{"formula": "Mo on W's site in amorphous W39Si23N38", "case": "mean over sites", "xc": "PBEsol on r²SCAN geometries", "remark": "not checked against measurements; a learned potential made the glass; sites were chosen for an easy hop of the host's atom", "binding energy of the solute–V_W pair at neighbouring sites (positive = bound) [eV]": -0.05, "activation barrier for a jump into an adjacent vacant W site [eV]": 1.29, "Q − Q_self for the vacancy hop, with W as the self-diffusing atom (barrier difference less binding) [eV]": -0.09}
{"formula": "Ag substituting for W in amorphous WSi2", "case": "site average", "xc": "RPBE on r²SCAN geometries", "remark": "not checked against measurements; a learned potential made the glass; some hops differ from the host atom's; sites were chosen for an easy hop of the host's atom", "binding energy of the solute–V_W pair at neighbouring sites (positive = bound) [eV]": 0.50}
{"formula": "Cu substituting for W in amorphous Ru46W28N26", "case": "site average", "xc": "PBEsol on r²SCAN geometries", "remark": "not checked against measurements; a learned potential made the glass; only 2 sites gave a value; sites were chosen for an easy hop of the host's atom", "binding energy of the solute–V_W pair at neighbouring sites (positive = bound) [eV]": -0.20}
{"formula": "Nb substituting for W in amorphous W2N", "case": "site average", "xc": "RPBE on r²SCAN geometries", "remark": "not checked against measurements; a learned potential made the glass; sites were chosen for an easy hop of the host's atom", "binding energy of the solute–V_W pair at neighbouring sites (positive = bound) [eV]": 0.10}
{"formula": "La on W's site in amorphous WN", "case": "mean over sites", "xc": "r²SCAN", "remark": "not checked against measurements; a learned potential made the glass; only 2 sites gave a value; sites were chosen for an easy hop of the host's atom", "binding energy of the solute–V_W pair at neighbouring sites (positive = bound) [eV]": 0.25}
{"formula": "Mo substituting for W in amorphous W4N", "case": "site average", "xc": "RPBE on r²SCAN geometries", "remark": "not checked against measurements; a learned potential made the glass; some hops differ from the host atom's; sites were chosen for an easy hop of the host's atom", "binding energy of the solute–V_W pair at neighbouring sites (positive = bound) [eV]": 0.02, "Q − Q_self for the vacancy hop, with W as the self-diffusing atom (barrier difference less binding) [eV]": -0.16}
{"formula": "Cu substituting for W in amorphous Ta40W35Si25", "case": "site average", "xc": "r²SCAN", "remark": "not checked against measurements; a learned potential made the glass; only 1 site gave a value; sites were chosen for an easy hop of the host's atom", "binding energy of the solute–V_W pair at neighbouring sites (positive = bound) [eV]": 0.31, "activation barrier for a jump into an adjacent vacant W site [eV]": 2.11, "Q − Q_self for the vacancy hop, with W as the self-diffusing atom (barrier difference less binding) [eV]": -0.97}
{"formula": "Rh substituting for W in amorphous W36Si14N50", "case": "site average", "xc": "r²SCAN", "remark": "not checked against measurements; a learned potential made the glass; some hops differ from the host atom's; only 2 sites gave a value; sites were chosen for an easy hop of the host's atom", "binding energy of the solute–V_W pair at neighbouring sites (positive = bound) [eV]": 0.11}